DFT results

Ru(0001) with one hcp-bound O atom per four top-layer Ru atoms (2×2 periodicity), surface O atom (bonded to 3 Ru, and to Al of the adsorbate; 0.1 Å above the adsorbate-free surface's top heavy atom) beside intact adsorbed AlMeCl2, adsorption density 0.99 nm⁻²; RPBE ΔSCF on r2SCAN+rVV10 geometries (remark: its lab check passed, but had no case like this); EB(O 1s) (EF = 0, calibrated to one experimental line) 530.82 eV
copper (Cu) (Fm-3m), V-O pair (V on Cu's site and interstitial O), cell with 108 lattice sites, defect–defect distance 3.01 Å, 3 bridging host atoms, O 6-fold coordinated to Cu; DFT (r2SCAN); closest O-Cu contact 1.96 Å
a bilayer of GaSe-type Ga2SSe (Se-Ga-Ga-S from the bottom) on HfS2 in AbC BaaB stacking, sites lettered from the bottom, anions in capitals, strained to a common lattice; HSE06 on r2SCAN+rVV10 geometries (remark: not checked against measurements); E_VBM − E_vac (top-side vacuum, k at 0.21 of Γ→K) -6.610 eV; proportion of the valence-band-edge state localised in layer 1 from the bottom 8 %; proportion of the valence-band-edge state localised in layer 2 from the bottom 92 %; CBM energy at the M point referenced to the top-surface vacuum level -5.155 eV; contribution of layer 1 from the bottom to the conduction band minimum 100 %; contribution of layer 2 from the bottom to the conduction band minimum 0.00 %
Al(CH3)3 on CH3-precovered Mo(321) (7.2 CH3/nm²), 1.11 nm² of surface per periodic cell; RPBE//rev-vdW-DF2 (remark: the same calculation in rev-vdW-DF2 missed its lab check on clean surfaces; it may split as it lands; the search may have missed a lower arrangement of the layer); surface binding energy of the adsorbate, Eb (negative if bound) 0.18 eV
monoclinic (P21/c) HfO2 with Ca on 6.25% of the cation sites and W on 6.25% of the cation sites, stress-free, one quasi-random Hf28Ca2W2O64 cell; DFT-PBEsol (remark: not checked against measurements); shortest edge length of the pseudo-cubic unit cell 5.105 Å; intermediate pseudocubic lattice parameter 5.184 Å; longest pseudocubic lattice parameter 5.269 Å
wurtzite AlN (P63mc), Be on Al's site next to a vacancy of N, charge +2, atom: N with 1 Be at 1.70 Å and 3 Al at 1.87 to 1.90 Å, 1.7 Å from the defect; HSE06 ΔSCF on r2SCAN geometries (remark: such values missed their lab check); N 1s core-level binding energy shift from the defect-free crystal 0.64 eV
Zn4SeS3 (P-43m), C on Zn's site, an ordered alloy; r2SCAN with HSE06 band edges (remark: the host's gap may be too narrow); (+/2+) thermodynamic transition level above the valence band edge 0.76 eV; (+/2+) thermodynamic transition level below the conduction band edge 2.27 eV; (2−/−) thermodynamic transition level above the valence band edge 2.58 eV; (2−/−) thermodynamic transition level below the conduction band edge 0.45 eV
α-cristobalite SiO2(101) surface with 4.9 single silanol groups per nm², band of the rock of CH3 bonded to Si (mixed with the antisymmetric Si-C stretch of CH3 bonded to Si; the 3rd highest in wavenumber of 3 such; 2 modes per cell) at the reacting site before the step O-SiMe3* + AlMe3 → O-AlMe2* + SiMe4 (earlier: SiMe3(NMe2) binds at O-H and loses NMe2 as HNMe2), cell covering 1.6 square nanometres; DFT-PBEsol (remark: not checked against measurements; less sure, as it couples to atoms that were held; rough, from few k-points); sum of the two in-plane components of the infrared intensity per cell 33 km/mol
indium zinc oxide (amorphous, 1 In per 5 Zn), 78 O atoms, sample 6, generated by quenching, no defect introduced; DFT (r2SCAN) (remark: such values missed their lab check; a learned potential made the glass); site-averaged absolute value of C_Q for ¹⁷O (all O sites) 2.55 MHz; ⟨abs(C_Q)⟩ of ¹⁷O over the 8 sites with 3 metal–O bonds each 3.52 MHz; ⟨abs(C_Q)⟩ of ¹⁷O over the 69 sites with 4 metal–O bonds each 2.45 MHz
amorphous Ga-Zn oxide (Ga:Zn = 1:5), O atom (neighbours Zn at 1.96 Å (which has 4 O), Zn at 2.03 Å (4 O), Zn at 2.05 Å (4 O), Zn at 2.10 Å (4 O)), defect-free, quenched sample 2, 1 eV broadening, energy scale calibrated to ZnO's measured peak; r2SCAN with half a core hole (remark: not checked against measurements; a learned potential made the glass); absolute height of the 1st of 3 peaks in the oxygen K-edge absorption spectrum 1.15 Mb; X-ray absorption cross-section σ at the 2nd of 3 O K-edge peaks 0.96 Mb; absolute height of the 3rd of 3 oxygen K-edge absorption peaks 0.47 Mb
CaF2 (Fm-3m), Y on Ca's site next to interstitial H, charge 0, C4v symmetry, local vibrational mode: the 3rd highest of 3, mostly of atoms other than the defect's H; PBEsol at r2SCAN's lattice (remark: may lie within the host's longitudinal optical band); harmonic frequency 438 cm-1
cubic yttrium oxide (Ia-3), N-vacancy pair (N_O–V_Y), charge +2, C1 symmetry, local vibrational mode: the highest of 3; DFT (r2SCAN) (remark: its lab check passed, but had no case like this); change in harmonic vibrational frequency on ¹⁵N labelling of the ¹⁴N atom of the defect -22.6 cm-1
IGZO (InGaZnO4) (P2/m), Al-O pair (Al_Zn–O_i), no cation disorder, net spin moment per supercell 1 μB in charge state 0 and 0 μB in charge state -1; DD-r2SCAN + one-dimensional multiphonon theory with HSE06 coupling (remark: one charge is never the lowest (negative U); other routes probably dominate; such values missed their lab check badly, and real capture can be far faster); σp(T = 300 K) for direct multiphonon capture of a hole at a defect of charge -1 8.7e-19 cm²
β-gallium oxide (C2/m), Fe-Ge pair (Fe_Ga–Ge_Ga), charge +1, spin 5/2, on the Ga site with 4 O at a mean 1.84 Å and the Ga site with 6 O at a mean 2.00 Å, about C1 symmetry, nucleus: O with 2 Ga at 1.84 to 1.93 Å and 1 Fe at 1.95 Å, 1.95 Å from the atom with the most spin; PBEsol on HSE06 geometries; ¹⁷O A_iso -13.0 MHz; anisotropic ¹⁷O hyperfine coupling constant b (A∥ = a + 2b) -1.97 MHz; nuclear quadrupole coupling constant of ¹⁷O 4.24 MHz; spin-up minus spin-down electron count in the atom's Voronoi cell 0.177 electrons
amorphous TeO2, reaction Te-O + H2O → Te-OH + H-O of one molecule with one Te-O bond, at one 2.13 Å bond picked as typical, with the attacked Te bonded to 4 O, and the leaving O to 2 Te at an angle of 132° to the bond; transition-state theory on r2SCAN+rVV10 (remark: not checked against measurements; a learned potential made the glass; other bonds change too; no tunnelling or back reaction); log10(A/s⁻¹) at 900 °C (ZPE term included in A) 13.4
adsorbate-free amorphous Al2O3, reaction AlCl3(TMEDA)* + 3 H* (on O) → Al vacancy holding 3 H + AlCl3(TMEDA)(g) (TMEDA = tetramethylethylenediamine) at a top Al atom (originally bonded to 3 O), simulation cell with a 1.11 nm² cross-section parallel to the surface; ωB97M-V//r2SCAN+rVV10 (remark: not checked against measurements; a state may be metastable; crowded by its periodic images; one patch of a glass that a learned potential made); desorption energy of the etching product 2.53 eV
monoclinic ZrO2 (P21/c), Sr on Zr's site, net spin 2 μB at charge +2 and 1 μB at charge +1, in a metastable form at charge +1; DD-r2SCAN + one-dimensional multiphonon theory with HSE06 coupling (remark: the same atoms are lower as another defect; the host also self-traps holes; from an extrapolated curve; such values missed their lab check badly, and real capture can be far faster); σp(T = 300 K) for direct multiphonon capture of a hole at a defect of charge +1 1.2e-16 cm²
hydroxylated m-HfO2(-111) with terminal and bridging OH coverages of 2.3 and 2.3 nm⁻², N atom (bonded to H, and to O and 2 Hf of the surface) of intact adsorbed NH, adsorption density 0.76 nm⁻²; r2SCAN+rVV10; d(N–H) 1.02 Å; d(N–O_surf) 1.48 Å; smallest r(N–Hf) to a substrate atom 2.16 Å; largest N(adsorbate)–Hf(surface) bond distance 2.31 Å; perpendicular height above the outermost heavy atom of the adsorbate-free substrate -0.3 Å
h-BN-like AlN with 6.25% Hf and 2.08% compensating vacancies on the cation sublattice, constrained to be planar, epitaxial constraint: wurtzite-phase (0001), biaxial strain -3%, single quasirandom configuration, Al44Hf3N48; DFT (LDA) (remark: not checked against measurements); unit-cell dimension a 3.029 Å; unit-cell parameter c 4.627 Å
SiI2/MoSi2(110) (tetragonal phase, Mo/Si-terminated); r2SCAN+rVV10//rev-vdW-DF2 (remark: the same calculation in rev-vdW-DF2 missed its lab check on binding energies; some starts fell apart, so it may be short-lived); harmonic Gibbs free energy of adsorption at 10 Pa and 200 °C -2.13 eV; harmonic Gibbs free energy of adsorption at 10 Pa and 300 °C -1.86 eV; harmonic Gibbs free energy of adsorption at 10 Pa and 400 °C -1.60 eV
O at the Σ5 (210)[001] symmetric tilt grain boundary of Al (fcc), 1.12 solutes per nm² of boundary; DFT (r2SCAN) (remark: this method missed its lab check); minimum segregation energy over all sites, relative to the most stable bulk Al site (negative if bound) -0.23 eV
reaction Cu(P(CH3)3)(acac)* → Cu(P(CH3)3)* + acac* on Al-terminated θ-CuAl2(001) precovered with 10.9 Al per nm², 1.83 nm² cell, acac: acetylacetonate; rev-vdW-DF2 (remark: this method missed its lab check on clean surfaces' barriers; the saddle has no imaginary mode on a rigid slab; an earlier saddle may be higher); TS energy vs. gas-phase reactant -3.03 eV
SnO2(110) (rutile), hydroxylated, with 4.7 terminal OH/nm² and 4.7 bridging OH/nm², surface O atom (bonded to 2 Sn, and to Sn of the adsorbate; 0.6 Å below the adsorbate-free surface's top heavy atom) beside the adsorbed product of the step (O)2Sn(NMe2)2* + H2O → (O)2Sn(NMe2)(OH)* + HNMe2 (earlier: Sn(NMe2)4 binds at O-H and loses NMe2 as HNMe2, then the grafted group loses NMe2 as HNMe2 to another O-H), adsorption density 0.78 nm⁻²; HSE06 ΔSCF on r2SCAN+rVV10 geometries (remark: its lab check passed, but had no case like this; one NMe2 had taken a further hydrogen beforehand, which the equation doesn't show; the product may have lower forms); O 1s core ionization energy (relative to the vacuum level of the surface with no adsorbate, calibrated using one experimental peak) 536.20 eV; XPS chemical shift of O 1s from the substrate component 0.17 eV
diamond (carbon), substitutional Mo impurity (Mo_C), charge 0, spin 1, about Td symmetry, nucleus: C with 4 C at 1.52 to 1.55 Å, 3.93 Å from the atom with the most spin, mean of 12 alike; hybrid DFT (HSE06); principal ¹³C hyperfine coupling constant of smallest magnitude 0.84 MHz; ¹³C hyperfine tensor eigenvalue with the second-largest absolute value 0.89 MHz; ¹³C hyperfine principal value Azz (largest in magnitude) 2.13 MHz; part of the ¹³C hyperfine constant a_iso due to core-electron spin polarization -0.12 MHz
a free-standing (112) film of 8 cation layers cut from tetragonal (P42/nmc) Hf0.5Zr0.5O2, indexed on a 3.6 × 3.6 × 5.2 Å cell, Hf and Zr in alternate planes, at +3% biaxial strain, bare; r2SCAN+rVV10 (remark: this method missed its lab check; it may have no barrier to the lower form; only metastable); relative change in interlayer spacing from the bulk value for cation layers 1 and 2 (layer 1 at the surface, mean of the two faces) -10.0 %; relative change in interlayer spacing from the bulk value for cation layers 3 and 4 (layer 1 at the surface, mean of the two faces) -2.3 %; relative change in interlayer spacing from the bulk value for cation layers 4 and 5 (layer 1 at the surface, mean of the two faces) 1.5 %
additional O atom in a-Ni60Nb40, averaged over cells, excluding ZPE; PBEsol on rescaled r2SCAN geometries (remark: not checked against measurements; an unconverged hop may be higher; for H in metallic glasses such barriers are mostly above the measured ones; a learned potential made the glass); energy barrier to permeation per permeating atom measured from gas-phase O2 (S = 1) -1.83 eV
cluster of 6 Co atoms on pristine, unpassivated wurtzite ZnO(10-10), lowest-energy 3D or upright configuration; r2SCAN+rVV10; d_min(Co-Co) in the cluster 2.23 Å; shortest distance to a surface O atom 1.90 Å; qB(cluster) 1.05 e; cluster net spin magnetic moment from Hirshfeld analysis 13.1 μ_B; adhesion energy relative to the free cluster frozen in its supported geometry (positive = bound) 7.03 eV
Si0.5Ge0.5(100) 2×1 with a single Cl bonded to each dimer atom, etch step (*Ge)(*Si)SiCl2 + Cl(g) → (*Ge)SiCl3 + *Si• (Cl• breaking the Si-Si back bond; once the site has reacted with 1 Cl2), simulation cell with a 1.22 nm² cross-section parallel to the surface; rev-vdW-DF2//r2SCAN+rVV10 (remark: not checked against measurements; includes the strain of a crowded layer; one random arrangement of the alloy; without the halogen atom's spin-orbit coupling); E_ads before reaction (negative = bound) -0.46 eV
amorphous Ta2O5 layer between (001)-oriented TiN electrodes with an additional 5.2 oxygen atoms per square nanometre, O atom (bonded to 1 Ti at 1.84 Å and 1 Ta at 1.92 Å with an angle of 153°; 3.5 Å from the defect's centre; 2.0 Å into the amorphous Ta2O5 from the electrode's outer plane) at interstitial H (2.4 Å into the amorphous Ta2O5 from the electrode's outer plane) in a stack; r2SCAN ΔSCF (remark: atoms' shifts narrowly missed their lab check; one small model of the interface; the oxide's binding energies are probably too high); O 1s core-electron binding energy (CEBE) from the Fermi level, with one-line calibration to experiment 530.03 eV
interstitial H in amorphous In2O3 (in cells of 150 atoms), simulation cell of 150 atoms, sample ID 2; DFT (r2SCAN) (remark: a learned potential made the glass; not checked against measurements; the RPA puts such levels lower in energy); (+1/-1) CTL below the CBM (minimum-energy site for each charge, hydridic H only at -1) -1.60 eV
amorphous mixed oxide of indium, gallium and zinc in the atomic proportions 1:1:4, Zn atom (neighbours O at 1.97, 1.99, 2.27 and 2.29 Å; H at 1.64 Å; nearest metal Ga at 2.87 Å; 1.64 Å from the defect) at interstitial H (charge -1; as H on metal; nearest metals Zn at 1.6 Å, Zn at 1.7 Å, In at 2.9 Å, In at 2.9 Å and Zn at 3.0 Å); r2SCAN ΔSCF (remark: not checked against measurements; a learned potential made the glass; usually not the lowest form at this charge; without the cell's charged background, about 0.2 eV higher per unit of positive charge); Zn 2p core-level binding energy shift relative to the Zn average in the defect-free film 0.20 eV
In at the Σ11 (113)[1-10] symmetric tilt grain boundary of fcc Rh, segregation site: most open Rh, boundary area per solute atom = 0.84 nm²; DFT (r2SCAN) (remark: this method missed its lab check); segregation energy relative to a substitutional site in bulk Rh (negative = favorable segregation) -0.35 eV